Relaxed structures from a DFT study of SiHCl3 adsorbed on Co/Si-terminated CoSi(100) precovered with 3.4 CO per nm²

They can include metastable forms and reference structures, such as a clean host or a free molecule. Learned potentials proposed many of the starting structures, and made any amorphous part.

A slab (C4Cl3Co48HO4Si49), relaxed in rev-vdW-DF2 with the first 48 atoms held:
109
Lattice="12.4992 0 0 -3.1248 9.3744 0 0 0 25" pbc="T T F"
Co 0 2.219 6
Co 6.25 2.219 6
Co 3.125 5.344 6
Co 9.374 5.344 6
Co 0 8.469 6
Co 6.25 8.469 6
Si 0.983 0 6.055
Si 7.232 0 6.055
Si 4.107 3.125 6.055
Si 10.357 3.125 6.055
Si 0.983 6.25 6.055
Si 7.232 6.25 6.055
Si 4.687 0.58 6.874
Si 10.937 0.58 6.874
Co 2.468 1.562 6.929
Co 8.718 1.562 6.929
Si 1.562 3.704 6.874
Si 7.812 3.704 6.874
Co -0.657 4.687 6.929
Co 5.593 4.687 6.929
Si -1.562 6.829 6.874
Si 4.687 6.829 6.874
Co 2.468 7.812 6.929
Co 8.718 7.812 6.929
Co 4.687 2.468 8.21
Co 10.937 2.468 8.21
Co 1.562 5.593 8.21
Co 7.812 5.593 8.21
Co -1.562 8.718 8.21
Co 4.687 8.718 8.21
Si 0.58 1.562 8.264
Si 6.829 1.562 8.264
Si 3.704 4.687 8.264
Si 9.954 4.687 8.264
Si 0.58 7.812 8.264
Si 6.829 7.812 8.264
Co 5.344 0 9.139
Co 11.594 0 9.139
Si 3.125 0.983 9.084
Si 9.374 0.983 9.084
Co 2.219 3.125 9.139
Co 8.469 3.125 9.139
Si 0 4.107 9.084
Si 6.25 4.107 9.084
Co -0.906 6.25 9.139
Co 5.344 6.25 9.139
Si 3.125 7.232 9.084
Si 9.374 7.232 9.084
Co 0.021 2.216 10.43
Co 6.259 2.223 10.422
Co 3.137 5.343 10.422
Co 9.387 5.346 10.423
Co 0.01 8.472 10.422
Co 6.264 8.464 10.421
Si 0.991 0.002 10.502
Si 7.235 0.003 10.486
Si 4.114 3.127 10.488
Si 10.359 3.127 10.482
Si 0.987 6.268 10.481
Si 7.239 6.253 10.496
Si 10.956 0.549 11.29
Si 4.687 0.574 11.304
Co 8.708 1.561 11.338
Si 1.586 3.696 11.291
Si 7.83 3.691 11.295
Co -0.678 4.704 11.329
Co 5.593 4.694 11.344
Si -1.542 6.818 11.297
Si 4.698 6.816 11.293
Co 2.458 7.83 11.339
Co 2.47 1.565 11.353
Co 8.723 7.805 11.358
Co 10.948 2.407 12.581
Co 4.717 2.455 12.613
Co 1.587 5.594 12.581
Co 7.862 5.554 12.617
Co -1.512 8.665 12.624
Co 4.73 8.684 12.596
Si 6.84 1.496 12.833
Si 3.706 4.625 12.83
Si 0.601 1.468 12.873
Si 9.972 4.6 12.896
Si 6.841 7.728 12.874
Si 0.604 7.761 12.904
Si 0.027 3.929 13.323
Si 9.441 0.858 13.425
Si 6.309 4.007 13.431
Si 3.186 7.142 13.431
Si 9.462 7.104 13.448
Si 3.182 0.934 13.481
Co 2.154 3.061 13.527
Co 8.468 2.967 13.571
Co -0.825 6.063 13.638
Co 5.344 6.116 13.57
Co 8.492 9.215 13.576
Co 2.252 9.266 13.556
H -1.349 6.57 14.965
C 11.737 0.043 15.319
C 5.597 0.191 15.273
C 8.434 3.008 15.328
C 5.449 6.267 15.318
Si 0.103 5.469 15.578
Cl 1.884 3.974 15.675
O 5.779 0.443 16.384
O 11.824 0.192 16.46
O 8.36 3.019 16.48
O 5.526 6.392 16.463
Cl 1.005 6.946 16.709
Cl -1.132 4.423 16.87

A slab (C4Cl3Co48HO4Si49), relaxed in rev-vdW-DF2 with the first 48 atoms held:
109
Lattice="12.4992 0 0 -3.1248 9.3744 0 0 0 25" pbc="T T F"
Co 0 2.219 6
Co 6.25 2.219 6
Co 3.125 5.344 6
Co 9.374 5.344 6
Co 0 8.469 6
Co 6.25 8.469 6
Si 0.983 0 6.055
Si 7.232 0 6.055
Si 4.107 3.125 6.055
Si 10.357 3.125 6.055
Si 0.983 6.25 6.055
Si 7.232 6.25 6.055
Si 4.687 0.58 6.874
Si 10.937 0.58 6.874
Co 2.468 1.562 6.929
Co 8.718 1.562 6.929
Si 1.562 3.704 6.874
Si 7.812 3.704 6.874
Co -0.657 4.687 6.929
Co 5.593 4.687 6.929
Si -1.562 6.829 6.874
Si 4.687 6.829 6.874
Co 2.468 7.812 6.929
Co 8.718 7.812 6.929
Co 4.687 2.468 8.21
Co 10.937 2.468 8.21
Co 1.562 5.593 8.21
Co 7.812 5.593 8.21
Co -1.562 8.718 8.21
Co 4.687 8.718 8.21
Si 0.58 1.562 8.264
Si 6.829 1.562 8.264
Si 3.704 4.687 8.264
Si 9.954 4.687 8.264
Si 0.58 7.812 8.264
Si 6.829 7.812 8.264
Co 5.344 0 9.139
Co 11.594 0 9.139
Si 3.125 0.983 9.084
Si 9.374 0.983 9.084
Co 2.219 3.125 9.139
Co 8.469 3.125 9.139
Si 0 4.107 9.084
Si 6.25 4.107 9.084
Co -0.906 6.25 9.139
Co 5.344 6.25 9.139
Si 3.125 7.232 9.084
Si 9.374 7.232 9.084
Co 0.014 2.223 10.421
Co 6.265 2.208 10.412
Co 3.14 5.351 10.425
Co 9.383 5.35 10.428
Co 0.014 8.47 10.421
Co 6.262 8.47 10.423
Si 0.987 0.006 10.491
Si 4.11 3.126 10.483
Si 10.36 3.137 10.492
Si 0.987 6.256 10.496
Si 7.234 6.251 10.499
Si 4.113 9.373 10.498
Si 4.705 0.568 11.288
Si 10.956 0.571 11.294
Co 2.463 1.567 11.339
Co 8.717 1.566 11.34
Si 1.577 3.693 11.294
Si 7.822 3.689 11.304
Co 5.608 4.655 11.292
Si -1.554 6.815 11.293
Si 4.7 6.809 11.305
Co -0.67 4.693 11.356
Co 2.475 7.814 11.357
Co 8.709 7.818 11.353
Co 4.734 2.449 12.588
Co 10.982 2.451 12.597
Co 1.596 5.56 12.599
Co 7.848 5.566 12.623
Co -1.524 8.683 12.595
Co 4.739 8.711 12.618
Si 0.602 1.5 12.878
Si 6.841 1.507 12.863
Si 3.725 4.639 12.862
Si 9.971 4.619 12.905
Si 0.613 7.737 12.852
Si 6.856 7.751 12.892
Si 3.199 0.883 13.419
Si 9.464 0.887 13.425
Si 6.295 4.045 13.428
Co 5.322 6.169 13.418
Si 0.086 4.006 13.453
Si 3.22 7.136 13.478
Si 9.434 7.126 13.451
Co 2.255 2.994 13.55
Co 8.476 2.969 13.57
Co -0.889 6.149 13.574
Co 8.5 9.245 13.568
Co 2.221 9.259 13.554
H -0.619 7.15 14.656
C 5.484 0.036 15.302
C 11.688 0.02 15.316
C 8.377 2.988 15.325
C 2.479 3.126 15.289
Si -0.895 5.614 15.735
Cl -0.82 3.549 16.228
O 5.585 0.17 16.443
O 2.667 3.214 16.423
O 11.73 0.144 16.463
O 8.261 2.977 16.473
Cl 9.88 6.258 16.714
Cl 0.715 6.346 16.831

A slab (C4Cl3Co48HO4Si49), relaxed in rev-vdW-DF2 with the first 48 atoms held:
109
Lattice="12.4992 0 0 -3.1248 9.3744 0 0 0 25" pbc="T T F"
Co 0 2.219 6
Co 6.25 2.219 6
Co 3.125 5.344 6
Co 9.374 5.344 6
Co 0 8.469 6
Co 6.25 8.469 6
Si 0.983 0 6.055
Si 7.232 0 6.055
Si 4.107 3.125 6.055
Si 10.357 3.125 6.055
Si 0.983 6.25 6.055
Si 7.232 6.25 6.055
Si 4.687 0.58 6.874
Si 10.937 0.58 6.874
Co 2.468 1.562 6.929
Co 8.718 1.562 6.929
Si 1.562 3.704 6.874
Si 7.812 3.704 6.874
Co -0.657 4.687 6.929
Co 5.593 4.687 6.929
Si -1.562 6.829 6.874
Si 4.687 6.829 6.874
Co 2.468 7.812 6.929
Co 8.718 7.812 6.929
Co 4.687 2.468 8.21
Co 10.937 2.468 8.21
Co 1.562 5.593 8.21
Co 7.812 5.593 8.21
Co -1.562 8.718 8.21
Co 4.687 8.718 8.21
Si 0.58 1.562 8.264
Si 6.829 1.562 8.264
Si 3.704 4.687 8.264
Si 9.954 4.687 8.264
Si 0.58 7.812 8.264
Si 6.829 7.812 8.264
Co 5.344 0 9.139
Co 11.594 0 9.139
Si 3.125 0.983 9.084
Si 9.374 0.983 9.084
Co 2.219 3.125 9.139
Co 8.469 3.125 9.139
Si 0 4.107 9.084
Si 6.25 4.107 9.084
Co -0.906 6.25 9.139
Co 5.344 6.25 9.139
Si 3.125 7.232 9.084
Si 9.374 7.232 9.084
Co 0.017 2.223 10.421
Co 6.263 2.22 10.421
Co 3.137 5.332 10.413
Co 9.386 5.348 10.421
Co 0.015 8.475 10.426
Co 6.259 8.476 10.425
Si 0.987 0.011 10.494
Si 7.236 -0.001 10.497
Si 4.11 3.125 10.498
Si 10.364 3.136 10.492
Si 0.984 6.245 10.488
Si 7.234 6.258 10.491
Si 4.703 0.558 11.299
Si 10.956 0.572 11.296
Co 8.713 1.567 11.348
Si 1.578 3.691 11.295
Si 7.831 3.692 11.294
Co 5.588 4.695 11.339
Si -1.556 6.816 11.291
Si 4.694 6.817 11.303
Co 2.489 7.775 11.292
Co 8.702 7.819 11.345
Co 2.469 1.562 11.36
Co -0.664 4.694 11.354
Co 4.741 2.459 12.611
Co 10.982 2.452 12.596
Co 1.609 5.57 12.599
Co 7.853 5.563 12.6
Co -1.538 8.681 12.591
Co 4.728 8.694 12.623
Si 0.611 7.759 12.842
Si 0.602 1.494 12.888
Si 6.854 1.498 12.879
Si 3.718 4.637 12.872
Si 9.975 4.627 12.896
Si 6.846 7.737 12.881
Si 9.457 0.886 13.429
Si 6.325 4.012 13.422
Si 9.43 7.126 13.443
Si 3.178 7.165 13.44
Co 2.199 9.287 13.411
Si 3.225 0.88 13.465
Co 2.241 3.005 13.549
Si 0.084 4.015 13.453
Co 8.483 2.986 13.571
Co 5.365 6.106 13.568
Co -0.89 6.159 13.564
Co 8.486 9.24 13.571
H -0.618 7.168 14.639
C 11.694 0.029 15.319
C 8.398 3.004 15.326
C 2.452 3.114 15.293
C 5.444 6.237 15.318
Si -0.89 5.64 15.727
Cl -0.818 3.577 16.231
O 2.64 3.201 16.427
O 11.748 0.162 16.463
O 8.288 3.001 16.474
O 5.509 6.34 16.466
Cl 9.883 6.285 16.703
Cl 0.722 6.375 16.818

A slab (C4Cl3Co48HO4Si49), relaxed in rev-vdW-DF2 with the first 48 atoms held:
109
Lattice="12.4992 0 0 -3.1248 9.3744 0 0 0 25" pbc="T T F"
Co 0 2.219 6
Co 6.25 2.219 6
Co 3.125 5.344 6
Co 9.374 5.344 6
Co 0 8.469 6
Co 6.25 8.469 6
Si 0.983 0 6.055
Si 7.232 0 6.055
Si 4.107 3.125 6.055
Si 10.357 3.125 6.055
Si 0.983 6.25 6.055
Si 7.232 6.25 6.055
Si 4.687 0.58 6.874
Si 10.937 0.58 6.874
Co 2.468 1.562 6.929
Co 8.718 1.562 6.929
Si 1.562 3.704 6.874
Si 7.812 3.704 6.874
Co -0.657 4.687 6.929
Co 5.593 4.687 6.929
Si -1.562 6.829 6.874
Si 4.687 6.829 6.874
Co 2.468 7.812 6.929
Co 8.718 7.812 6.929
Co 4.687 2.468 8.21
Co 10.937 2.468 8.21
Co 1.562 5.593 8.21
Co 7.812 5.593 8.21
Co -1.562 8.718 8.21
Co 4.687 8.718 8.21
Si 0.58 1.562 8.264
Si 6.829 1.562 8.264
Si 3.704 4.687 8.264
Si 9.954 4.687 8.264
Si 0.58 7.812 8.264
Si 6.829 7.812 8.264
Co 5.344 0 9.139
Co 11.594 0 9.139
Si 3.125 0.983 9.084
Si 9.374 0.983 9.084
Co 2.219 3.125 9.139
Co 8.469 3.125 9.139
Si 0 4.107 9.084
Si 6.25 4.107 9.084
Co -0.906 6.25 9.139
Co 5.344 6.25 9.139
Si 3.125 7.232 9.084
Si 9.374 7.232 9.084
Co 0.021 2.216 10.43
Co 6.26 2.222 10.422
Co 3.137 5.343 10.422
Co 9.387 5.346 10.424
Co 0.01 8.471 10.422
Co 6.264 8.464 10.421
Si 0.991 0.001 10.502
Si 7.235 0.003 10.486
Si 4.114 3.127 10.488
Si 10.359 3.127 10.482
Si 0.987 6.268 10.482
Si 7.239 6.252 10.497
Si 10.956 0.548 11.29
Si 4.687 0.574 11.304
Co 8.708 1.561 11.338
Si 1.586 3.696 11.291
Si 7.83 3.691 11.295
Co -0.678 4.704 11.329
Co 5.593 4.694 11.344
Si -1.542 6.817 11.297
Si 4.698 6.816 11.293
Co 2.458 7.829 11.339
Co 2.47 1.564 11.352
Co 8.723 7.805 11.359
Co 10.948 2.406 12.581
Co 4.717 2.455 12.613
Co 1.587 5.594 12.581
Co 7.861 5.554 12.618
Co -1.513 8.663 12.625
Co 4.729 8.684 12.597
Si 6.84 1.496 12.834
Si 3.706 4.624 12.831
Si 0.6 1.466 12.873
Si 9.971 4.6 12.896
Si 6.841 7.728 12.875
Si 0.604 7.761 12.904
Si 0.028 3.929 13.323
Si 9.441 0.858 13.425
Si 6.309 4.007 13.432
Si 3.186 7.142 13.431
Si 9.462 7.103 13.449
Si 3.182 0.933 13.48
Co 2.154 3.059 13.524
Co 8.468 2.967 13.571
Co -0.824 6.062 13.638
Co 5.343 6.116 13.57
Co 8.491 9.215 13.577
Co 2.251 9.266 13.556
H -1.343 6.571 14.965
C 11.73 0.043 15.32
C 5.595 0.19 15.274
C 8.435 3.007 15.328
C 5.44 6.266 15.319
Si 0.105 5.461 15.576
Cl 1.879 3.956 15.675
O 5.779 0.443 16.384
O 11.814 0.19 16.461
O 8.362 3.019 16.48
O 5.508 6.391 16.464
Cl 1.023 6.934 16.701
Cl -1.132 4.423 16.872

A slab (C4Cl3Co48HO4Si49), relaxed in rev-vdW-DF2 with the first 48 atoms held:
109
Lattice="12.4992 0 0 -3.1248 9.3744 0 0 0 25" pbc="T T F"
Co 0 2.219 6
Co 6.25 2.219 6
Co 3.125 5.344 6
Co 9.374 5.344 6
Co 0 8.469 6
Co 6.25 8.469 6
Si 0.983 0 6.055
Si 7.232 0 6.055
Si 4.107 3.125 6.055
Si 10.357 3.125 6.055
Si 0.983 6.25 6.055
Si 7.232 6.25 6.055
Si 4.687 0.58 6.874
Si 10.937 0.58 6.874
Co 2.468 1.562 6.929
Co 8.718 1.562 6.929
Si 1.562 3.704 6.874
Si 7.812 3.704 6.874
Co -0.657 4.687 6.929
Co 5.593 4.687 6.929
Si -1.562 6.829 6.874
Si 4.687 6.829 6.874
Co 2.468 7.812 6.929
Co 8.718 7.812 6.929
Co 4.687 2.468 8.21
Co 10.937 2.468 8.21
Co 1.562 5.593 8.21
Co 7.812 5.593 8.21
Co -1.562 8.718 8.21
Co 4.687 8.718 8.21
Si 0.58 1.562 8.264
Si 6.829 1.562 8.264
Si 3.704 4.687 8.264
Si 9.954 4.687 8.264
Si 0.58 7.812 8.264
Si 6.829 7.812 8.264
Co 5.344 0 9.139
Co 11.594 0 9.139
Si 3.125 0.983 9.084
Si 9.374 0.983 9.084
Co 2.219 3.125 9.139
Co 8.469 3.125 9.139
Si 0 4.107 9.084
Si 6.25 4.107 9.084
Co -0.906 6.25 9.139
Co 5.344 6.25 9.139
Si 3.125 7.232 9.084
Si 9.374 7.232 9.084
Co 0.011 2.217 10.416
Co 6.256 2.211 10.424
Co 3.151 5.341 10.409
Co 9.39 5.348 10.423
Co 0.014 8.475 10.427
Co 6.267 8.467 10.418
Si 0.984 0.012 10.489
Si 4.111 3.124 10.493
Si 10.36 3.129 10.492
Si 0.994 6.257 10.474
Si 7.239 6.254 10.495
Si 4.114 9.371 10.492
Si 4.688 0.562 11.315
Si 10.951 0.565 11.296
Co 2.459 1.577 11.349
Co 8.712 1.559 11.341
Si 1.574 3.696 11.283
Si 7.826 3.686 11.291
Co -0.654 4.685 11.324
Co 5.587 4.685 11.342
Si -1.551 6.81 11.314
Si 4.706 6.815 11.295
Co 2.472 7.824 11.342
Co 8.715 7.814 11.357
Co 4.709 2.416 12.613
Co 10.972 2.438 12.6
Co 1.617 5.577 12.564
Co 7.854 5.552 12.597
Co -1.525 8.722 12.59
Co 4.724 8.679 12.608
Si 6.819 1.459 12.832
Si 0.594 7.77 12.784
Si 0.592 1.506 12.882
Si 3.722 4.624 12.854
Si 9.98 4.628 12.884
Si 6.85 7.731 12.879
Si 9.441 0.872 13.432
Si 0.064 4.027 13.413
Si 6.32 3.985 13.428
Si 3.195 7.113 13.444
Si 3.148 0.91 13.49
Co -0.876 6.146 13.509
Si 9.474 7.135 13.453
Co 2.221 3.036 13.555
Co 8.474 2.978 13.555
Co 5.37 6.1 13.567
Co 8.484 9.241 13.567
Co 2.166 9.2 13.725
C 11.722 0.02 15.315
C 8.629 3.167 15.298
C 2.338 3.333 15.284
C 5.456 6.253 15.315
Cl -0.211 6.608 15.621
Cl 6.151 0.695 15.705
Si 1.34 8.414 15.712
O 8.75 3.323 16.434
O 2.42 3.588 16.406
O 11.796 0.143 16.459
O 5.517 6.372 16.461
Cl 3.04 0.258 16.647
H 2.108 7.652 16.727

A slab (C4Cl3Co48HO4Si49), relaxed in rev-vdW-DF2 with the first 48 atoms held:
109
Lattice="12.4992 0 0 -3.1248 9.3744 0 0 0 25" pbc="T T F"
Co 0 2.219 6
Co 6.25 2.219 6
Co 3.125 5.344 6
Co 9.374 5.344 6
Co 0 8.469 6
Co 6.25 8.469 6
Si 0.983 0 6.055
Si 7.232 0 6.055
Si 4.107 3.125 6.055
Si 10.357 3.125 6.055
Si 0.983 6.25 6.055
Si 7.232 6.25 6.055
Si 4.687 0.58 6.874
Si 10.937 0.58 6.874
Co 2.468 1.562 6.929
Co 8.718 1.562 6.929
Si 1.562 3.704 6.874
Si 7.812 3.704 6.874
Co -0.657 4.687 6.929
Co 5.593 4.687 6.929
Si -1.562 6.829 6.874
Si 4.687 6.829 6.874
Co 2.468 7.812 6.929
Co 8.718 7.812 6.929
Co 4.687 2.468 8.21
Co 10.937 2.468 8.21
Co 1.562 5.593 8.21
Co 7.812 5.593 8.21
Co -1.562 8.718 8.21
Co 4.687 8.718 8.21
Si 0.58 1.562 8.264
Si 6.829 1.562 8.264
Si 3.704 4.687 8.264
Si 9.954 4.687 8.264
Si 0.58 7.812 8.264
Si 6.829 7.812 8.264
Co 5.344 0 9.139
Co 11.594 0 9.139
Si 3.125 0.983 9.084
Si 9.374 0.983 9.084
Co 2.219 3.125 9.139
Co 8.469 3.125 9.139
Si 0 4.107 9.084
Si 6.25 4.107 9.084
Co -0.906 6.25 9.139
Co 5.344 6.25 9.139
Si 3.125 7.232 9.084
Si 9.374 7.232 9.084
Co 0.016 2.226 10.427
Co 6.265 2.228 10.437
Co 3.135 5.346 10.422
Co 9.389 5.339 10.423
Co 0.014 8.457 10.413
Co 6.261 8.47 10.416
Si 0.984 0.002 10.482
Si 7.235 0.013 10.491
Si 4.11 3.127 10.495
Si 10.366 3.126 10.492
Si 0.988 6.25 10.499
Si 7.236 6.255 10.485
Si 4.694 0.566 11.303
Si 10.95 0.569 11.299
Co 2.48 1.528 11.293
Co 8.722 1.556 11.338
Si 1.577 3.684 11.303
Si 7.831 3.686 11.315
Co 5.582 4.7 11.346
Si -1.54 6.815 11.285
Si 4.7 6.827 11.289
Co 2.463 7.821 11.344
Co 8.713 7.817 11.328
Co -0.65 4.686 11.359
Co 4.715 2.444 12.614
Co 10.975 2.441 12.608
Co 1.613 5.587 12.62
Co 7.851 5.585 12.596
Co -1.514 8.694 12.587
Co 4.73 8.702 12.599
Si 9.973 4.606 12.83
Si 0.602 1.508 12.872
Si 6.848 1.5 12.88
Si 3.729 4.63 12.882
Si 0.591 7.757 12.87
Si 6.844 7.765 12.857
Si 3.174 0.917 13.432
Si 9.455 0.903 13.447
Co 2.201 3.042 13.416
Si 6.308 4.017 13.417
Si 3.206 7.143 13.43
Si 9.45 7.119 13.394
Co 8.446 3.033 13.53
Si 0.099 4.008 13.473
Co -0.906 6.131 13.559
Co 5.365 6.141 13.562
Co 2.237 9.235 13.571
Co 8.507 9.225 13.557
C 5.421 0.015 15.314
C -0.83 6.25 15.306
C 5.476 6.282 15.302
C 8.787 9.135 15.283
Cl 8.473 3.686 15.862
O 5.564 6.409 16.45
O 9.033 9.016 16.408
O 5.459 0.131 16.465
O -0.78 6.357 16.457
Cl 8.963 0.569 16.938
Cl 11.498 2.809 16.955
Si 9.51 2.505 17.243
H 9.095 2.956 18.584
